Q: What does r2SCAN and r2SCAN+rVV10 give for BiAuSeS (space group R3m) (remark: signs depend on the cell's orientation)?
A: The ions' part of the Pockels coefficient (r22) is -1.38 pm/V, the ions' part of the Pockels coefficient (r13) is -0.39 pm/V, the ions' part of the Pockels coefficient (r33) is 0.05 pm/V and the ions' part of the Pockels coefficient (r51) is 0.03 pm/V.

Q: What does r2SCAN give for Ta2ZnO6 (space group Imm2, No. 44) (remark: signs depend on the cell's orientation)?
A: The ions' part of the Pockels coefficient (r33) is 11.5 pm/V, the ions' part of the Pockels coefficient (r42) is -13.3 pm/V, the ions' part of the Pockels coefficient (r51) is 4.14 pm/V, the ions' part of the Pockels coefficient (r23) is 0.37 pm/V and the ions' part of the Pockels coefficient (r13) is 0.33 pm/V.

Q: What does r2SCAN give for ScGeNbO6 (space group P42nm, No. 102) (remark: signs depend on the cell's orientation)?
A: The ions' part of the Pockels coefficient (r33) is 5.13 pm/V, the ions' part of the Pockels coefficient (r13) is 0.98 pm/V and the ions' part of the Pockels coefficient (r51) is 0.64 pm/V.

Task: estimate the r2SCAN result for Cu2GaAlS4 (space group I-42m) (remark: signs depend on the cell's orientation).
Answer: ions' part of the Pockels coefficient (r41) 0.75 pm/V and ions' part of the Pockels coefficient (r63) -0.04 pm/V

Q: What does r2SCAN and r2SCAN+rVV10 give for 4H-PbI2 (remark: signs depend on the cell's orientation)?
A: The ions' part of the Pockels coefficient (r51) is 0.45 pm/V, the ions' part of the Pockels coefficient (r33) is 0.10 pm/V and the ions' part of the Pockels coefficient (r13) is 0.06 pm/V.

Task: estimate the r2SCAN result for FeSi4P4 (space group P1, No. 1) (remark: signs depend on the cell's orientation).
Answer: ions' part of the Pockels coefficient (r22) 0.23 pm/V, ions' part of the Pockels coefficient (r11) 0.18 pm/V, ions' part of the Pockels coefficient (r12) 0.32 pm/V, ions' part of the Pockels coefficient (r32) 0.35 pm/V, ions' part of the Pockels coefficient (r33) 0.12 pm/V and ions' part of the Pockels coefficient (r23) 0.07 pm/V

Q: What does r2SCAN and r2SCAN+rVV10 give for MoWSeS3 (space group P3m1, No. 156) (remark: signs depend on the cell's orientation)?
A: The ions' part of the Pockels coefficient (r33) is -0.01 pm/V, the ions' part of the Pockels coefficient (r22) is 0.00 pm/V, the ions' part of the Pockels coefficient (r51) is 0.00 pm/V and the ions' part of the Pockels coefficient (r13) is 0.00 pm/V.

Task: estimate the r2SCAN and r2SCAN+rVV10 result for InZn2AgTe4 (space group I-42m, No. 121) (remark: signs depend on the cell's orientation).
Answer: ions' part of the Pockels coefficient (r63) -0.36 pm/V and ions' part of the Pockels coefficient (r41) -0.39 pm/V

Q: What does r2SCAN and r2SCAN+rVV10 give for ordered ZnTe0.8S0.2 (space group Imm2, No. 44) (remark: signs depend on the cell's orientation)?
A: The ions' part of the Pockels coefficient (r42) is -0.16 pm/V, the ions' part of the Pockels coefficient (r23) is 0.05 pm/V, the ions' part of the Pockels coefficient (r13) is 0.29 pm/V, the ions' part of the Pockels coefficient (r51) is 0.23 pm/V and the ions' part of the Pockels coefficient (r33) is 0.16 pm/V.

Q: What does r2SCAN give for Be4TeO7 (space group F-43m, No. 216) (remark: signs depend on the cell's orientation)?
A: The ions' part of the Pockels coefficient (r41) is -0.64 pm/V.

Task: estimate the r2SCAN result for GeRuSe (space group Pmn21) (remark: signs depend on the cell's orientation).
Answer: ions' part of the Pockels coefficient (r33) 0.88 pm/V, ions' part of the Pockels coefficient (r51) 1.48 pm/V, ions' part of the Pockels coefficient (r13) 0.51 pm/V, ions' part of the Pockels coefficient (r42) 0.58 pm/V and ions' part of the Pockels coefficient (r23) 0.54 pm/V

Q: What does r2SCAN give for Cu4La4O4Se3S (space group P4mm, No. 99) (remark: signs depend on the cell's orientation)?
A: The ions' part of the Pockels coefficient (r51) is -0.54 pm/V, the ions' part of the Pockels coefficient (r33) is -0.26 pm/V and the ions' part of the Pockels coefficient (r13) is 0.03 pm/V.

Q: What does r2SCAN give for Y3Si6N11 (space group P4bm) (remark: signs depend on the cell's orientation)?
A: The ions' part of the Pockels coefficient (r13) is -1.32 pm/V, the ions' part of the Pockels coefficient (r33) is -1.81 pm/V and the ions' part of the Pockels coefficient (r51) is -0.08 pm/V.

Task: estimate the r2SCAN result for MgZnSnF6 (space group P312) (remark: signs depend on the cell's orientation).
Answer: ions' part of the Pockels coefficient (r22) 0.60 pm/V and ions' part of the Pockels coefficient (r41) -0.18 pm/V

Task: estimate the r2SCAN result for Be3ZnKF9 (space group P-6c2, No. 188) (remark: signs depend on the cell's orientation).
Answer: ions' part of the Pockels coefficient (r22) -0.33 pm/V

Q: What does r2SCAN and r2SCAN+rVV10 give for HgAsP (space group P3m1) (remark: signs depend on the cell's orientation)?
A: The ions' part of the Pockels coefficient (r33) is 0.24 pm/V, the ions' part of the Pockels coefficient (r13) is -0.10 pm/V, the ions' part of the Pockels coefficient (r22) is 0.07 pm/V and the ions' part of the Pockels coefficient (r51) is 0.25 pm/V.

Q: What does r2SCAN give for Ag2La2O2TeSe (space group P4mm, No. 99) (remark: signs depend on the cell's orientation)?
A: The ions' part of the Pockels coefficient (r33) is 0.93 pm/V, the ions' part of the Pockels coefficient (r13) is -0.17 pm/V and the ions' part of the Pockels coefficient (r51) is 0.54 pm/V.

Task: estimate the r2SCAN result for SnGa4O7 (space group Pmn21, No. 31) (remark: signs depend on the cell's orientation).
Answer: ions' part of the Pockels coefficient (r42) -1.98 pm/V, ions' part of the Pockels coefficient (r51) -1.52 pm/V, ions' part of the Pockels coefficient (r13) -1.02 pm/V, ions' part of the Pockels coefficient (r23) -0.96 pm/V and ions' part of the Pockels coefficient (r33) -1.54 pm/V

Task: estimate the r2SCAN result for AlGaBaO4 (space group C2, No. 5) (remark: signs depend on the cell's orientation).
Answer: ions' part of the Pockels coefficient (r32) -1.76 pm/V, ions' part of the Pockels coefficient (r43) -1.44 pm/V, ions' part of the Pockels coefficient (r61) 0.99 pm/V, ions' part of the Pockels coefficient (r22) -1.34 pm/V, ions' part of the Pockels coefficient (r52) 0.76 pm/V and ions' part of the Pockels coefficient (r41) 0.75 pm/V

Task: estimate the r2SCAN and r2SCAN+rVV10 result for TmAgTe2 (space group P-421m) (remark: signs depend on the cell's orientation).
Answer: ions' part of the Pockels coefficient (r41) 1.02 pm/V and ions' part of the Pockels coefficient (r63) 0.07 pm/V

Task: estimate the r2SCAN and r2SCAN+rVV10 result for Sb3AsS6 (space group Pmc21, No. 26) (remark: signs depend on the cell's orientation).
Answer: ions' part of the Pockels coefficient (r51) -32.9 pm/V, ions' part of the Pockels coefficient (r42) 5.68 pm/V, ions' part of the Pockels coefficient (r23) 0.64 pm/V, ions' part of the Pockels coefficient (r33) 0.49 pm/V and ions' part of the Pockels coefficient (r13) 1.02 pm/V

Q: What does r2SCAN and r2SCAN+rVV10 give for Al2TeSe2 (space group I41md, No. 109) (remark: signs depend on the cell's orientation)?
A: The ions' part of the Pockels coefficient (r33) is -0.20 pm/V, the ions' part of the Pockels coefficient (r51) is -0.63 pm/V and the ions' part of the Pockels coefficient (r13) is -0.29 pm/V.

Q: What does r2SCAN give for BiTa3P6O24 (space group R3, No. 146) (remark: signs depend on the cell's orientation)?
A: The ions' part of the Pockels coefficient (r33) is 0.38 pm/V, the ions' part of the Pockels coefficient (r11) is 0.14 pm/V, the ions' part of the Pockels coefficient (r13) is -0.21 pm/V, the ions' part of the Pockels coefficient (r41) is 0.18 pm/V, the ions' part of the Pockels coefficient (r51) is 0.29 pm/V and the ions' part of the Pockels coefficient (r22) is 0.14 pm/V.

Q: What does r2SCAN give for BiLa3O4Se3 (space group Amm2, No. 38) (remark: signs depend on the cell's orientation)?
A: The ions' part of the Pockels coefficient (r42) is -24.3 pm/V, the ions' part of the Pockels coefficient (r13) is -8.90 pm/V, the ions' part of the Pockels coefficient (r51) is -3.28 pm/V, the ions' part of the Pockels coefficient (r23) is -2.83 pm/V and the ions' part of the Pockels coefficient (r33) is -2.50 pm/V.

Q: What does r2SCAN give for LiVO5Te (space group P212121, No. 19) (remark: signs depend on the cell's orientation)?
A: The ions' part of the Pockels coefficient (r41) is -6.21 pm/V, the ions' part of the Pockels coefficient (r52) is -3.74 pm/V and the ions' part of the Pockels coefficient (r63) is -2.49 pm/V.

Task: estimate the r2SCAN result for W2BiAgO8 (space group I-4, No. 82) (remark: signs depend on the cell's orientation).
Answer: ions' part of the Pockels coefficient (r51) 2.84 pm/V, ions' part of the Pockels coefficient (r41) -2.89 pm/V, ions' part of the Pockels coefficient (r13) 0.09 pm/V and ions' part of the Pockels coefficient (r63) -0.13 pm/V

Task: estimate the r2SCAN and r2SCAN+rVV10 result for ordered ZnTe0.5Se0.5 (space group P3m1, No. 156) (remark: signs depend on the cell's orientation).
Answer: ions' part of the Pockels coefficient (r33) -0.29 pm/V, ions' part of the Pockels coefficient (r13) -0.29 pm/V, ions' part of the Pockels coefficient (r51) -0.20 pm/V and ions' part of the Pockels coefficient (r22) -0.04 pm/V

Task: estimate the r2SCAN result for Zn2Si2As3P (space group C2, No. 5) (remark: signs depend on the cell's orientation).
Answer: ions' part of the Pockels coefficient (r61) 0.27 pm/V, ions' part of the Pockels coefficient (r12) 0.29 pm/V, ions' part of the Pockels coefficient (r43) -0.27 pm/V, ions' part of the Pockels coefficient (r32) -0.30 pm/V, ions' part of the Pockels coefficient (r41) -0.15 pm/V and ions' part of the Pockels coefficient (r63) -0.16 pm/V

Task: estimate the r2SCAN result for KBrO3 (space group R3m) (remark: signs depend on the cell's orientation).
Answer: ions' part of the Pockels coefficient (r33) -1.94 pm/V, ions' part of the Pockels coefficient (r51) -0.85 pm/V, ions' part of the Pockels coefficient (r13) -0.65 pm/V and ions' part of the Pockels coefficient (r22) 0.10 pm/V

Task: estimate the r2SCAN result for NiTmSb (space group F-43m, No. 216) (remark: signs depend on the cell's orientation).
Answer: ions' part of the Pockels coefficient (r41) -0.73 pm/V

Task: estimate the r2SCAN and r2SCAN+rVV10 result for Al5Sb3Te3 (space group Pmm2, No. 25) (remark: signs depend on the cell's orientation).
Answer: ions' part of the Pockels coefficient (r13) 0.25 pm/V, ions' part of the Pockels coefficient (r51) 0.30 pm/V, ions' part of the Pockels coefficient (r42) -0.55 pm/V, ions' part of the Pockels coefficient (r23) -0.61 pm/V and ions' part of the Pockels coefficient (r33) -0.21 pm/V

Task: estimate the r2SCAN result for Cu2BiLaO2S2 (space group P4mm, No. 99) (remark: signs depend on the cell's orientation).
Answer: ions' part of the Pockels coefficient (r51) -15.9 pm/V, ions' part of the Pockels coefficient (r13) -3.21 pm/V and ions' part of the Pockels coefficient (r33) -1.81 pm/V